Calculated properties

Q: What does r2SCAN meta-GGA give for orthorhombic Cu₂GeSe₃ (Imm2) (under biaxial strain of +1% in the (010) plane, other dimensions fixed) (remark: without LO-TO splitting)?
A: The ω_max(Γ) is 264 cm⁻¹.

Q: What does HSE06 hybrid DFT give for rhombohedral Hf₂AlC (R3m) (at the lattice parameters of Hf₂GaC)?
A: The DOS within ~0.2 eV of EF is 0.194 states/eV per atom and the mean carrier speed at the Fermi energy is 7.303 10⁵ m/s.